{"formula": "LaY", "sg": "P-6m2", "case": "+2.4% biaxial strain in the (0001) plane", "xc": "GGA-PBE", "density of states within about 0.2 eV of the Fermi level [states/eV per atom]": 1.883, "mean Fermi velocity [10⁵ m/s]": 2.710, "mean in-plane stress, positive in tension [GPa]": 1.507}
{"formula": "tetragonal RuTiSr2O6", "sg": "P4/mmm", "xc": "r²SCAN", "density of states within about 0.2 eV of the Fermi level [states/eV per atom]": 0.127}